Task: estimate the detailed balance with unit sticking on rev-vdW-DF2 result for surface-bound SiH2F2 on silicon-terminated CoSi2(111) (remark: this method missed its lab check on binding energies).
Answer: desorption rate constant at 200 °C, log10(k/s⁻¹) 13.2, desorption rate constant at 300 °C, log10(k/s⁻¹) 13.4 and desorption rate constant at 400 °C, log10(k/s⁻¹) 13.6

Q: What does detailed balance with unit sticking on r²SCAN+rVV10//rev-vdW-DF2 give for cyclo-C(CHCH2)CHCHCHCHCH_ads at the Ru(10-15) surface (remark: the same calculation in rev-vdW-DF2 missed its lab check on binding energies)?
A: The desorption rate constant at 200 °C, log10(k/s⁻¹) is -27.9, the desorption rate constant at 300 °C, log10(k/s⁻¹) is -19.7 and the desorption rate constant at 400 °C, log10(k/s⁻¹) is -13.9.

Task: estimate the detailed balance with unit sticking on rev-vdW-DF2 result for C2H4 adsorbed on Si-terminated ZrSi2(021) (axes c < a < b) (remark: this method missed its lab check on binding energies).
Answer: desorption rate constant at 200 °C, log10(k/s⁻¹) 4.1, desorption rate constant at 300 °C, log10(k/s⁻¹) 6.3 and desorption rate constant at 400 °C, log10(k/s⁻¹) 7.8

Task: estimate the detailed balance with unit sticking on rev-vdW-DF2 result for C2H4 on Al/Rh-terminated RhAl(110) (remark: this method missed its lab check on binding energies).
Answer: desorption rate constant at 200 °C, log10(k/s⁻¹) 5.1, desorption rate constant at 300 °C, log10(k/s⁻¹) 6.9 and desorption rate constant at 400 °C, log10(k/s⁻¹) 8.2

Task: estimate the detailed balance with unit sticking on optB88-vdW//rev-vdW-DF2 result for adsorbed CH3CH2CH2CH3 on Pt(111) (remark: the same calculation in rev-vdW-DF2 missed its lab check on binding energies).
Answer: desorption rate constant at 200 °C, log10(k/s⁻¹) 8.8, desorption rate constant at 300 °C, log10(k/s⁻¹) 10.0 and desorption rate constant at 400 °C, log10(k/s⁻¹) 10.8

Task: estimate the detailed balance with unit sticking on optB88-vdW//rev-vdW-DF2 result for MoCl5 adsorbed on Si-terminated Mo5Si3(110) (remark: the same calculation in rev-vdW-DF2 missed its lab check on binding energies).
Answer: desorption rate constant at 200 °C, log10(k/s⁻¹) -20.0, desorption rate constant at 300 °C, log10(k/s⁻¹) -13.2 and desorption rate constant at 400 °C, log10(k/s⁻¹) -8.4

Task: estimate the detailed balance with unit sticking on rev-vdW-DF2 result for C2H2 adsorbed on the (010) surface of NiSi with mixed Ni/Si termination (lattice parameters b < a < c) (remark: this method missed its lab check on binding energies).
Answer: desorption rate constant at 200 °C, log10(k/s⁻¹) -11.5, desorption rate constant at 300 °C, log10(k/s⁻¹) -6.5 and desorption rate constant at 400 °C, log10(k/s⁻¹) -3.0

Q: What does detailed balance with unit sticking on rev-vdW-DF2 give for the SiBr2 adsorbate on (021)-oriented C49 TiSi2 terminated by its Si plane (lattice constants a < c < b) (remark: this method missed its lab check on binding energies; some starts fell apart, so it may be short-lived)?
A: The desorption rate constant at 200 °C, log10(k/s⁻¹) is -5.1, the desorption rate constant at 300 °C, log10(k/s⁻¹) is -1.2 and the desorption rate constant at 400 °C, log10(k/s⁻¹) is 1.4.

Q: What does detailed balance with unit sticking on RPBE//rev-vdW-DF2 give for surface-bound CH2CNH on aluminum-terminated RuAl(100) (remark: the same calculation in rev-vdW-DF2 missed its lab check on binding energies)?
A: The desorption rate constant at 200 °C, log10(k/s⁻¹) is 0.4, the desorption rate constant at 300 °C, log10(k/s⁻¹) is 3.5 and the desorption rate constant at 400 °C, log10(k/s⁻¹) is 5.7.

Task: estimate the detailed balance with unit sticking on optB88-vdW//rev-vdW-DF2 result for adsorbed N2 on Mo(111) (remark: the same calculation in rev-vdW-DF2 missed its lab check on binding energies).
Answer: desorption rate constant at 200 °C, log10(k/s⁻¹) 3.2, desorption rate constant at 300 °C, log10(k/s⁻¹) 5.4 and desorption rate constant at 400 °C, log10(k/s⁻¹) 7.0

Task: estimate the detailed balance with unit sticking on RPBE//rev-vdW-DF2 result for Al(CH3)2Cl on Al/Ir-terminated IrAl(110) (remark: the same calculation in rev-vdW-DF2 missed its lab check on binding energies).
Answer: desorption rate constant at 200 °C, log10(k/s⁻¹) 10.0, desorption rate constant at 300 °C, log10(k/s⁻¹) 11.4 and desorption rate constant at 400 °C, log10(k/s⁻¹) 12.4

Q: What does detailed balance with unit sticking on r²SCAN+rVV10//rev-vdW-DF2 give for Al(C2H5)2Cl adsorbed on Al/Ni-terminated NiAl(110) (remark: the same calculation in rev-vdW-DF2 missed its lab check on binding energies)?
A: The desorption rate constant at 200 °C, log10(k/s⁻¹) is 2.6, the desorption rate constant at 300 °C, log10(k/s⁻¹) is 5.2 and the desorption rate constant at 400 °C, log10(k/s⁻¹) is 6.9.

Task: estimate the detailed balance with unit sticking on RPBE//rev-vdW-DF2 result for SiCl2 adsorbed at the Ni-terminated (100) face of δ-Ni2Si, with axes b < a < c (remark: the same calculation in rev-vdW-DF2 missed its lab check on binding energies).
Answer: desorption rate constant at 200 °C, log10(k/s⁻¹) -2.0, desorption rate constant at 300 °C, log10(k/s⁻¹) 1.3 and desorption rate constant at 400 °C, log10(k/s⁻¹) 3.6

Q: What does detailed balance with unit sticking on RPBE//rev-vdW-DF2 give for surface-bound NH3 on (001)-oriented, Mo/N-terminated beta-phase Mo2N (remark: the same calculation in rev-vdW-DF2 missed its lab check on binding energies; the program warned about an electronic state)?
A: The desorption rate constant at 200 °C, log10(k/s⁻¹) is 8.5, the desorption rate constant at 300 °C, log10(k/s⁻¹) is 9.7 and the desorption rate constant at 400 °C, log10(k/s⁻¹) is 10.4.

Task: estimate the detailed balance with unit sticking on r²SCAN+rVV10//rev-vdW-DF2 result for SiI2 surface species on an WSi2(112) slab (tetragonal, Si-terminated) (remark: the same calculation in rev-vdW-DF2 missed its lab check on binding energies; a pose with a barely broken bond is lower; some starts fell apart, so it may be short-lived).
Answer: desorption rate constant at 200 °C, log10(k/s⁻¹) -11.8, desorption rate constant at 300 °C, log10(k/s⁻¹) -6.7 and desorption rate constant at 400 °C, log10(k/s⁻¹) -3.2

Q: What does detailed balance with unit sticking on RPBE//rev-vdW-DF2 give for SiH2Br2 adsorbed on Mo/Si-terminated tetragonal MoSi2(110) (remark: the same calculation in rev-vdW-DF2 missed its lab check on binding energies; a pose with a barely broken bond is lower; some starts fell apart, so it may be short-lived)?
A: The desorption rate constant at 200 °C, log10(k/s⁻¹) is 7.3, the desorption rate constant at 300 °C, log10(k/s⁻¹) is 9.0 and the desorption rate constant at 400 °C, log10(k/s⁻¹) is 10.1.